Calculated properties

crystal & system & theory & remark & core-level Al 2p3/2 binding energy (from the vacuum level of the adsorbate-free surface, calibrated to one measured line) [eV] \\
\hline
bare a-Al$_2$O$_3$ & surface Al atom (bonded to 3 O, and to S of the adsorbate; level with the adsorbate-free surface's top heavy atom) beside reacted EtSH (split into C2H5S (on Al) and H (on O)), coverage = 0.90/nm2 & PBEsol ΔSCF on r2SCAN+rVV10 geometries & its lab check passed, but had no case like this; one small patch, and a learned potential made the glass; its calibration, in a metal, may not carry over; other products may be lower & 79.17 \\